DFT results

Sc3TiTa4C8 in #166, (01-12) face by r2SCAN meta-GGA -> DFT-r2SCAN adsorption energy of atomic hydrogen -0.64 eV
Gd4IrTe3 in I-43m, (310) surface by r²SCAN+rVV10 -> surface formation energy 0.9 J m-2
LuYS3 in #62, (121) face by r²SCAN+rVV10 -> E_vac − E_VBM 6.1 eV
Mo3Sb in #223, compare: elements by DFT (PBEsol) -> V_PBEsol 16.20 Å3/atom, E_form at the PBEsol level 0.069 eV atom⁻¹